Computed values

We ran r²SCAN+rVV10 on Cd₂₄Hg₇CuSe₃₂ (space group P4̄3m, cubic) and found that its formation energy from the elements is -0.59 eV per atom.
When Zr₃Hf₆N (space group Cmc2₁, orthorhombic) is calculated with r²SCAN+rVV10 (remark: 33% if the elements aren't told apart), the surface area fraction of the dominant form on the equilibrium crystal shape is 22 %.
We ran HSEsol on SrCa₃Ni₄S₈O₃₂ (space group C2, monoclinic) and found that its formation energy from the elements is -1.97 eV per atom.
We ran r2SCAN on Ti3Zn3N (space group Fd-3m) (species: O2) and found that its energy released on O₂ uptake is 9.56 eV per molecule and its gravimetric O₂ uptake in the first step is 6.4 %.
We ran r2SCAN on Sn₁₅Zn₁₆RhAs₂₄N₈ (space group P1, triclinic) and found that its crystal density is 5.85 g/cm³, its E_compound − E_competing phases is 120 meV atom⁻¹, its crystal binding energy relative to isolated atoms is 3.00 eV per atom and its density of states at the Fermi level is 0.03 per eV per atom.
When a (101̄2) slab of AlTiZr (space group P6₃/mmc, hexagonal) is calculated with r²SCAN+rVV10, the γ_surf is 2.12 J m-2.
When double perovskite ScCa₂SbO₆ is calculated with r²SCAN+rVV10, the modulus of rigidity is 96 GPa and the modulus of elasticity is 242 GPa.
When Mo₃₁VO₄₈ (space group R3, rhombohedral) is calculated with r²SCAN+U, the formation energy from the elements is -1.94 eV per atom.